Calculated properties

Within transition-state theory on ωB97M-V//r2SCAN+rVV10, the reaction Mo(NtBu)2(NMe2)* + H2 → MoH(NtBu)(NHtBu)(NMe2)* on methylated amorphous SiO2 (a model of SiOCH), with 2.8 Si-CH3 and 1.4 OH per nm², carrying the product of O-H* + Mo(NtBu)2(NMe2)2 → O-Mo(NtBu)2(NMe2)* + HNMe2 (at a gas pressure of 10 Pa, in a 1.45 nm² simulation cell) (remark: not checked against measurements; one patch of a glass that a learned potential made; the reference surface relaxed to a lower form; the slab may have a lower form; with estimated vibrations) is found to have a log10 k_fwd (k_fwd in s⁻¹, adsorbed reactant) at 250 °C of -5.5.

The reaction N-H* + Ru(EtCp)(dmpd) → N-Ru(dmpd)* + EtCpH (Ru(EtCp)(dmpd) = (2,4-dimethylpentadienyl)(ethylcyclopentadienyl)ruthenium) at a full inhibitor layer of butanal (bound by butanal → C4H8O*; 0.9 per nm²) on a-Si3N4 surface bearing 4.3 NH2 groups and 4.3 NH groups per nm² (at a gas pressure of 10 Pa, in a 1.16 nm² simulation cell) was studied in transition-state theory on optB88-vdW//r2SCAN+rVV10 (remark: not checked against measurements; crowded by its periodic images; its edge-sharing tetrahedra may be unusually reactive; one patch of a glass that a learned potential made; the slab has a lower form; with estimated vibrations), where its log10 k_fwd (k_fwd in s⁻¹, adsorbed reactant) at 250 °C equals -6.0.